With r²SCAN, we obtain for polar orthorhombic (Pca21) Hf0.75Zr0.25O2 with Sc on 12.5% of the cation sites and compensating vacancies on 3.12% of the O sites (stress-free, one quasi-random Hf21Zr7Sc4O62 cell, single domain, axis 1 the long one and 3 along the polarization as counted from fluorite) (remark: not checked against measurements; functionals disagree widely) a piezoelectric tensor component d33 of -0.4 pm/V and a d33,f (clamped film, along c) of -1.39 pm/V.
With HSE06, we obtain for Y-doped polar orthorhombic HfO2 (Pca2₁) with Y on 12.5% of cation sites, compensating vacancies on 3.12% of O sites, and the dopants filling adjacent cation planes normal to b in turn (stress-free, Hf28Y4O62 cell, single domain, axis 1 the long one and 3 along the polarization as counted from fluorite) (remark: not checked against measurements) a piezoelectric tensor component d33 of -1.2 pm/V, a piezoelectric tensor component d31 of -2.4 pm/V, a piezoelectric tensor component d32 of -1.8 pm/V, a piezoelectric tensor component d15 of -1.9 pm/V, a piezoelectric tensor component d24 of 5.8 pm/V and a d33,f (clamped film, along c) of -2.40 pm/V.
With r²SCAN, we obtain for Pca2₁ ZrO2 with 3.12% Y on cation sites and 1.56% Cl on anion sites (stress-free, one quasi-random Zr31YO63Cl cell, single domain, axis 1 the long one and 3 along the polarization as counted from fluorite) (remark: not checked against measurements) a piezoelectric tensor component d33 of -2.2 pm/V, a piezoelectric tensor component d31 of -4.1 pm/V, a piezoelectric tensor component d32 of -3.1 pm/V, a piezoelectric tensor component d15 of -4.2 pm/V, a piezoelectric tensor component d24 of 8.2 pm/V and a d33,f (clamped film, along c) of -4.27 pm/V.
Calculations on orthorhombic Pca2_1 ZrO2:Mg (3.12% of cation sites) with compensating vacancies on 1.56% and additional uncompensated vacancies on 3.12% of the O sites (stress-free, one quasi-random Zr31MgO61 cell, single domain, axis 1 the long one and 3 along the polarization as counted from fluorite) with GGA-PBEsol (remark: not checked against measurements; functionals disagree widely) yield a piezoelectric tensor component d33 of -3.3 pm/V and a d33,f (clamped film, along c) of -4.14 pm/V.
Calculations on wurtzite Zn0.67Mg0.33O with In on 4.17% of the cation sites and compensating vacancies on 2.08% of the cation sites (stress-free, one quasi-random Zn29Mg16In2O48 cell, single domain) with LDA (remark: the same calculation in r2SCAN+rVV10 missed its lab check; functionals disagree widely) yield a piezoelectric tensor component d33 of 22.3 pm/V and a d33,f (clamped film, along c) of 10.74 pm/V.
With GGA-PBEsol, we obtain for polar o-ZrO2 co-doped on the cation sublattice with Ba (3.12%) and Mo (3.12%) (stress-free, one quasi-random Zr30BaMoO64 cell, single domain, axis 1 the long one and 3 along the polarization as counted from fluorite) (remark: not checked against measurements; uncertain, as one strain is very soft) a piezoelectric tensor component d33 of -3.5 pm/V, a piezoelectric tensor component d31 of -7.4 pm/V, a piezoelectric tensor component d32 of -2.0 pm/V, a piezoelectric tensor component d15 of -4.3 pm/V and a piezoelectric tensor component d24 of 12.4 pm/V.
With GGA-PBEsol, we obtain for polar o-Hf0.5Zr0.5O2 co-doped on the cation sublattice with Al (3.12%) and P (3.12%) (stress-free, one quasi-random Hf15Zr15AlPO64 cell, single domain, axis 1 the long one and 3 along the polarization as counted from fluorite) (remark: not checked against measurements; uncertain, as one strain is very soft) a piezoelectric tensor component d33 of -1.8 pm/V, a piezoelectric tensor component d31 of -3.9 pm/V, a piezoelectric tensor component d32 of -2.1 pm/V, a piezoelectric tensor component d15 of -4.6 pm/V and a piezoelectric tensor component d24 of 8.4 pm/V.
With r²SCAN, we obtain for polar orthorhombic (Pca21) Hf0.25Zr0.75O2 with Ca on 6.25% of the cation sites and compensating vacancies on 3.12% of the O sites (stress-free, one quasi-random Zr23Hf7Ca2O62 cell, single domain, axis 1 the long one and 3 along the polarization as counted from fluorite) (remark: not checked against measurements) a piezoelectric tensor component d33 of -1.2 pm/V, a piezoelectric tensor component d31 of -1.8 pm/V, a piezoelectric tensor component d32 of -3.5 pm/V, a piezoelectric tensor component d15 of -3.1 pm/V, a piezoelectric tensor component d24 of 7.5 pm/V and a d33,f (clamped film, along c) of -2.87 pm/V.
With r²SCAN, we obtain for layer-doped Pca21 ZrO2 (Al cation fraction 6.25%, adjacent cation planes parallel to the ab plane filled in succession, charge compensated by vacancies on 1.56% of the O sublattice) (stress-free, Zr30Al2O63 cell, single domain, axis 1 the long one and 3 along the polarization as counted from fluorite) (remark: not checked against measurements) a piezoelectric tensor component d33 of -2.7 pm/V, a piezoelectric tensor component d31 of -7.7 pm/V, a piezoelectric tensor component d32 of -1.7 pm/V, a piezoelectric tensor component d15 of -8.4 pm/V, a piezoelectric tensor component d24 of 7.6 pm/V and a d33,f (clamped film, along c) of -4.72 pm/V.
With LDA, we obtain for polar orthorhombic (Pca21) ZrO2 with Ho on 12.5% of the cation sites and compensating vacancies on 3.12% of the O sites (stress-free, one quasi-random Zr28Ho4O62 cell, single domain, axis 1 the long one and 3 along the polarization as counted from fluorite) (remark: not checked against measurements; a more distorted form of the stress-free polar phase is lower) a piezoelectric tensor component d33 of -3.3 pm/V, a piezoelectric tensor component d31 of 5.8 pm/V, a piezoelectric tensor component d32 of -4.3 pm/V, a piezoelectric tensor component d15 of 2.2 pm/V, a piezoelectric tensor component d24 of 13.3 pm/V and a d33,f (clamped film, along c) of -2.88 pm/V.